First-principles data

Formula, System, Method, Remark, Result
OH-terminated α-cristobalite SiO2(101) with 4.9 OH nm⁻² as single silanols, "reaction O-Si(SiCl3)Cl(OH)* + H2O → O-Si(SiCl3)(OH)2* + HCl (co-reactant's ligand exchange; following O-H* + Si2Cl6 → O-Si(SiCl3)Cl2* + HCl and then O-Si(SiCl3)Cl2* + H2O → O-Si(SiCl3)Cl(OH)* + HCl; the grafted Si is bonded to one O of the surface; SiCl3 = trichlorosilyl), simulation cell of area 1.63 nm²", HSE06-D3(BJ)//r²SCAN+rVV10 with a ωB97M-V cluster correction, r2SCAN+rVV10 missed its lab check on barriers; a higher saddle may lie on the way; a lower path may exist, reaction barrier with respect to the adsorbed initial state 1.34 eV; relative energy of the TS (separated reactants = 0) 0.59 eV; transition-state energy relative to the adsorbed products 0.95 eV
vitreous GeSe2, "reaction Ge-Se + HF → Ge-F + H-Se of one molecule with one Ge-Se bond, average of 3 typical bonds", PBE0-D3(BJ) on r²SCAN+rVV10 geometries, "barely checked against measurements; a learned potential made the glass; probably about 0.2 eV too low, to judge by coupled cluster on molecules; a higher saddle may lie on the way", energy barrier relative to the most stable pre-reaction complex at the bond 1.45 eV